Calculated properties

zinc-blende GaAs in F-43m, Ga on As's site next to N on As's site, charge 0, spin 1, about Cs symmetry, nucleus: As with 4 Ga at 2.45 to 2.47 Å, 4.02 Å from the atom with the most spin, mean of 2 alike, the higher in isotropic coupling's size of 2 such
functional: PBEsol on HSE06 geometries
remark: the ground state is unsure; the isotropic part lacks core polarization; in a test radical the isotropic part was over 25% off the all-electron value
⁷⁵As isotropic hyperfine coupling constant a_iso: 23.0 MHz
⁷⁵As anisotropic hyperfine constant b (A∥ = a + 2b): 8.36 MHz